Simulation summary

At the DFT (r2SCAN) level, an oxygen-site vacancy in rhombohedral LAO [R-3c] (net charge +2 e) (remark: such values missed their lab check, which had only other elements) shows an initial-state EB(defective) − EB(pristine) for Al 2p, averaged over 2 atoms 2.1 Å from the defect center of 0.28 eV, a La 3d EB(defective) − EB(pristine) in the initial-state picture for an atom 2.6 Å from the defect centre of 0.23 eV, an initial-state EB(defective) − EB(pristine) for La 3d, averaged over 2 atoms 2.8 Å from the defect center of 0.10 eV and a La 3d EB(defective) − EB(pristine) in the initial-state picture for an atom 2.9 Å from the defect centre of 0.03 eV.
At the DFT (r2SCAN) level, the fluorine-gallium pair (F_O–Ga_Al) in alpha-aluminum oxide (net charge +1 e) (remark: such values missed their lab check, which had only other elements) shows an Al 2p EB(defective) − EB(pristine) in the initial-state picture for an atom 2.2 Å from the defect centre of 0.74 eV, an Al 2p EB(defective) − EB(pristine) in the initial-state picture for an atom 2.3 Å from the defect centre of 0.67 eV and an Al 2p EB(defective) − EB(pristine) in the initial-state picture for an atom 2.8 Å from the defect centre of 0.70 eV.
At the DFT (r2SCAN) level, arsenic replacing aluminum in wurtzite aluminum nitride [P63mc] (net charge -2 e) (remark: such values missed their lab check, which had only other elements) shows an Al 2p EB(defective) − EB(pristine) in the initial-state picture for an atom 3.3 Å from the defect centre of -0.96 eV, an Al 2p EB(defective) − EB(pristine) in the initial-state picture for an atom 3.5 Å from the defect centre of -1.30 eV, an initial-state Al 2p ΔBE referenced to the defect-free host (1 atom, distance to defect center 3.6 Å, algebraic minimum over 2 nonequivalent sites at that distance) of -1.38 eV, an Al 2p BE(defective) − BE(pristine), initial state only, single atom, higher-valued of 2 kinds of site at 3.6 Å from the defect centre of -1.29 eV and an Al 2p EB(defective) − EB(pristine) in the initial-state picture for an atom 4.6 Å from the defect centre of -0.68 eV.
According to DFT (r2SCAN), silicon replacing aluminum in zinc blende aluminum arsenide [F-43m] (net charge +1 e) (remark: such values missed their lab check, which had only other elements) has an initial-state EB(defective) − EB(pristine) for Al 2p, averaged over 11 atoms 4.0 Å from the defect center of 0.36 eV.